DFT results

When alpha-cristobalite GaO4P is calculated with r2SCAN+rVV10, the lowest zone-center optical phonon frequency is 71 1/cm and the wavenumber of the highest vibrational mode at the Brillouin zone center with TO–LO splitting is 1207 1/cm. When As4SrY5 (space group P-3m1, #164) is calculated with r2SCAN+rVV10, the volume per atom is 28.8 A^3/atom. When BeC4N4Se4Zn (space group P-4, #81) is calculated with r²SCAN, the total magnetic moment per atom is 0.00 μ_B/atom. When Li2Te (space group Fd-3m) is calculated with HSE06 with spin-orbit coupling, the HSE06+SOC band gap is 1.40 eV, the energy separation between the VBM and the split-off band in HSE06 is 0.446 eV, the VBM spin splitting (HSE06) is 0.000 meV, the HSE06 valence-band-edge Rashba constant is 0.00 eV Å, the conduction-band-edge spin splitting calculated with HSE06 is 0.000 meV and the HSE06 conduction-band-edge Rashba constant is 0.00 eV Å. When AuLi5N2 (space group P-3m1, #164) is calculated with r²SCAN, the enthalpy of formation is -0.41 eV/atom. We ran r²SCAN on CsSbB2O6 (space group Pna21) (remark: without LO-TO splitting) and found that its maximum zone-center phonon frequency (no LO-TO splitting) is 1482 1/cm. When CrN (space group P6_3/mmc, #194) is calculated with r²SCAN, the total magnetic moment per atom is 0.00 μ_B/atom. When BrKO3 (space group R3m, #160) is calculated with r²SCAN (remark: without LO-TO splitting), the maximum zone-center phonon frequency (no LO-TO splitting) is 800 1/cm.